Computed values

According to HSE06 on r²SCAN geometries, an O atom (of a hydroxyl; neighbours Ga at 1.86 Å (which has 4 O), Zn at 2.04 Å (4 O), Zn at 2.48 Å (5 O); H at 0.985 Å; 0.99 Å from the defect) at interstitial H (charge +1; as a hydroxyl; nearest metals Zn at 2.3 Å, Ga at 2.5 Å, Zn at 2.6 Å, Ga at 2.7 Å and Zn at 3.4 Å) in InGaZnO4 in the amorphous phase (remark: such values missed their lab check; a learned potential made the glass; the sign means little, as η is near 1) has a quadrupole coupling C_Q of ¹⁷O of 5.65 MHz and a field-gradient asymmetry η of 0.95.
According to binary-encounter-Bethe (BEB) theory on Hartree-Fock orbitals with an ωB97M-V threshold, gaseous InCl2(Me-amd) (name: dichloro(N,N'-dimethylacetamidinato)indium) (remark: not checked against measurements) has a peak total electron-impact ionization cross section of 22.9 Å² and an electron energy at the peak of the ionization cross section of 78 eV.
According to B2GP-PLYP-D3(BJ)//ωB97X-D3(BJ), the gas-phase dissociative ionization e⁻ + IrCp(py) → Ir(py) + Cp⁺ + 2 e⁻ (py: pyridine) (remark: not checked against measurements; spin-contaminated) has a thermochemical threshold energy at 0 K of 13.62 eV.
At the RPBE at r²SCAN's lattice level, F on O's site next to a vacancy of Si in α-quartz SiO2 (P3221) (charge 0, C1 symmetry, local vibrational mode: the highest of 2, mainly a stretch of O-O, in a phonon gap) (remark: its lab check passed, but had no case like this) shows a harmonic wavenumber of 908 cm-1.